DFT results

PBEsol on r2SCAN geometries predicts that Ni migration by the vacancy mechanism in RhSi (Pnma) (on Si's site, paired with a vacancy of Si, axes b < a < c, rich limits set by the pure elements or spontaneous vacancies, ignoring other compounds) (remark: the same calculation in r2SCAN missed its lab check; diffusion in real samples may be far faster) has an Ea for diffusion, equilibrium cv, Rh-rich of 1.78 eV and an Ea for diffusion, equilibrium cv, Si-rich of 3.55 eV.
PBEsol on r2SCAN geometries predicts that vacancy-assisted Fe migration in titanium carbide (TiC) (Fm-3m) (Ti sublattice, paired with V_Ti, rich limits at the elemental references or the onset of spontaneous vacancy formation, other compounds not considered) (remark: the same calculation in r2SCAN missed its lab check; an upper bound; a lower path may be missing; diffusion in real samples may be far faster) has an Ea for diffusion, equilibrium cv, Ti-rich of 10.24 eV and an Ea for diffusion, equilibrium cv, C-rich of 9.57 eV.
PBEsol on r2SCAN geometries gives vacancy-assisted Ge migration in vanadium nitride (VN) (P-6m2) (substitutional on the V site, paired with a V vacancy, chemical potentials limited by the elemental phases or spontaneous vacancy formation, competing compounds neglected) (remark: the same calculation in r2SCAN missed its lab check; a structure wasn't relaxed in its final electronic state; diffusion in real samples may be far faster) an Ea for diffusion, equilibrium cv, V-rich of 7.18 eV and an Ea for diffusion, equilibrium cv, N-rich of 4.42 eV.
optB86b-vdW on r2SCAN geometries predicts that Au migration by the vacancy mechanism in MoP (P-6m2) (on P's site, paired with a vacancy of P, rich limits set by the pure elements or spontaneous vacancies, ignoring other compounds) (remark: the same calculation in r2SCAN missed its lab check; diffusion in real samples may be far faster) has an Ea for diffusion, equilibrium cv, Mo-rich of 3.43 eV and an Ea for diffusion, equilibrium cv, P-rich of 4.80 eV.